Calculations on the (100) surface of BaPt2Al2 (space group P4/nmm) (4.4 Å film) with GGA-PBEsol yield a density of states within about 0.2 eV of the Fermi level of 0.411 states/eV per atom.
With rev-vdW-DF2, we obtain for the (100) surface of TiPd2Sn (space group I4/mmm) (6.4 Å film) a density of states within about 0.2 eV of the Fermi level of 1.108 states/eV per atom.
With GGA-PBEsol, we obtain for the (11-20) Ti2VC surface (space group P6_3/mmc, No. 194) (5.9 Å slab) a density of states within about 0.2 eV of the Fermi level of 1.028 states/eV per atom.
Calculations on a (001) film of VMo (about 12 Å thick ({100} on the underlying cubic axes), with Cr for the outermost Mo) with r²SCAN (remark: doubtful) yield a density of states within about 0.2 eV of the Fermi level of 1.009 states/eV per atom, a spin polarisation near the Fermi level of -3.77 % and a largest spin moment on one atom of 3.197 μB.
With HSEsol, we obtain for a sheet of ZrSnS2Te2 (space group Pm) (3 layers) a density of states within about 0.2 eV of the Fermi level of 0.206 states/eV per atom.
With HSE, we obtain for the (11-20) IrRhNi2Al4 surface (space group R-3m, No. 166) (8.3 Å slab) a density of states within about 0.2 eV of the Fermi level of 0.262 states/eV per atom.
With rMS-RPBEl, we obtain for the (001) facet of palladium phosphide sulfide (PdPS) (space group P2_13, No. 198) (14.5 Å slab) a density of states within about 0.2 eV of the Fermi level of 0.337 states/eV per atom.
Calculations on the (110) HfTiMoCo surface (space group F-43m, No. 216) (8.8 Å slab) with HSEsol yield a density of states within about 0.2 eV of the Fermi level of 0.724 states/eV per atom.
Calculations on the (110) MoIr2Al surface (space group P4/mmm, No. 123) (8.0 Å slab) with r²SCAN yield a density of states within about 0.2 eV of the Fermi level of 0.687 states/eV per atom.
With r²SCAN, we obtain for a (11-20)-oriented film of IrCo2Ni (thickness ≈ 8 Å, Pt substituted for the outermost Co) a density of states within about 0.2 eV of the Fermi level of 0.920 states/eV per atom, a spin polarisation near the Fermi level of -54.66 % and a largest spin moment on one atom of 2.102 μB.
Calculations on the (110) Y4ScCu5 surface (space group P4/mmm, No. 123) (7.2 Å slab) with r²SCAN (remark: doubtful) yield a density of states within about 0.2 eV of the Fermi level of 0.797 states/eV per atom.
Calculations on the (010) ZrTiPt2Si2 surface (space group Pmc2_1, No. 26) (14.9 Å slab) with LDA (VWN) yield a density of states within about 0.2 eV of the Fermi level of 0.597 states/eV per atom.